Calculated properties

Within PET-OMat-S (machine-learned potential), Y2Ag2MgGa2 (space group #1) (Cm ordering) is found to have an energy per atom referenced to the C2/m atomic arrangement of 43.09 meV per atom.
Rb2BaZn2S4 (space group #2) (ordered, space group P-1, 25% unlike pairs) was studied in BLYP (remark: doubtful: it includes the strain energy of another functional's geometry), where its energy per atom referenced to the C2/m atomic arrangement equals 65.98 meV per atom.